DFT results

When K$_{2}$WCl$_{2}$F$_{4}$ (#12) is calculated with r²SCAN+U, the W–F nearest-neighbor distance is 1.95 angstrom, the W–Cl nearest-neighbor distance is 2.45 angstrom and the K–F nearest-neighbor distance is 2.73 angstrom. When Ba2V3O8(OH) (P21/m) is calculated with r²SCAN+U, the O–H nearest-neighbor distance is 0.99 angstrom, the V–O nearest-neighbor distance is 1.67 angstrom and the Ba–O nearest-neighbor distance is 2.71 angstrom. When MgRhIrO6 (P-31c) is calculated with r2SCAN, the Ir–O nearest-neighbor distance is 1.93 angstrom, the Rh–O nearest-neighbor distance is 1.99 angstrom and the Mg–O nearest-neighbor distance is 2.01 angstrom. We ran r2SCAN on K$_{5}$AlW$_{6}$O$_{22}$ (potassium aluminum tungsten oxide) (#5) and found that its Al–O nearest-neighbor distance is 1.74 angstrom, its W–O nearest-neighbor distance is 1.74 angstrom and its K–O nearest-neighbor distance is 2.56 angstrom. When RbNi$_{2}$F$_{6}$ (rubidium nickel fluoride) (#227) is calculated with r²SCAN+U, the Ni–F nearest-neighbor distance is 1.92 angstrom and the Rb–F nearest-neighbor distance is 3.06 angstrom. When Ac$_{2}$CuO$_{4}$ (actinium copper oxide) (#139) is calculated with r2SCAN, the Cu–O nearest-neighbor distance is 1.92 angstrom and the Ac–O nearest-neighbor distance is 2.49 angstrom. We ran r²SCAN+rVV10 on CaPuI$_{6}$ (calcium plutonium iodide) (#148) and found that its Pu–I nearest-neighbor distance is 3.00 angstrom and its Ca–I nearest-neighbor distance is 3.12 angstrom. When CuHgNiF6 (P42nm) is calculated with r²SCAN+U, the Cu–F nearest-neighbor distance is 1.92 angstrom, the Ni–F nearest-neighbor distance is 1.96 angstrom and the Hg–F nearest-neighbor distance is 2.19 angstrom.